First-principles data

single Cu adatom on a (1×1) Cu monolayer on W(110) | r2SCAN+rVV10 (remark: this method missed its lab check on metal adatoms; the added element's arrangement is assumed) | adsorption energy from the free atom (negative if bound): -3.494 eV
Cu adatom (single) on Cu(100), top layer Cu_3Zr in composition | r2SCAN+rVV10 (remark: this method missed its lab check on metal adatoms; the adatom is metastable, as it's lower once it enters or rearranges the surface; the adatom is partly embedded, or the surface buckles under it; the added element's arrangement is assumed) | adsorption energy from the free atom (negative if bound): -3.991 eV
Ru adatom (single) on Ru(0001), top layer Ru_3Co in composition | RPBE (remark: the same calculation in r2SCAN+rVV10 missed its lab check on metal adatoms; the added element's arrangement is assumed) | adsorption energy from the free atom (negative if bound): -4.903 eV
lone Ru adatom on the Bi-alloyed Ta(110) surface, with Bi in 25% of top-layer sites | r2SCAN+rVV10 (remark: this method missed its lab check on metal adatoms; a lower site may have been missed; the adatom is metastable, as it's lower once it enters or rearranges the surface; probably depends on the cell's size; the added element's arrangement is assumed) | adsorption energy from the free atom (negative if bound): -6.306 eV
lone Cu adatom on the Sb-alloyed Mo(110) surface, with Sb in 25% of top-layer sites | r2SCAN+rVV10 (remark: this method missed its lab check on metal adatoms; a lower site may have been missed; the added element's arrangement is assumed) | adsorption energy from the free atom (negative if bound): -3.260 eV
Ni adatom on Co(0001) | RPBE (remark: the same calculation in r2SCAN+rVV10 missed its lab check on metal adatoms) | adsorption energy from the free atom (negative if bound): -3.274 eV
single Ru atom adsorbed on the Rh(111) surface at a biaxial tensile strain of 1.5% | r2SCAN+rVV10 (remark: this method missed its lab check on metal adatoms; functionals disagree on its spin; the slab's magnetism may be an artefact) | adsorption energy from the free atom (negative if bound): -4.658 eV
Ir adatom (single) on Ir(111), top layer Ir_3Pd in composition | r2SCAN+rVV10 (remark: this method missed its lab check on metal adatoms; the added element's arrangement is assumed) | adsorption energy from the free atom (negative if bound): -5.847 eV
single sulfur adatom on a bare TiN(100) surface | rev-vdW-DF2 (remark: not checked against measurements; the program warned about an electronic state) | adsorption energy from the free atom (negative if bound): -3.974 eV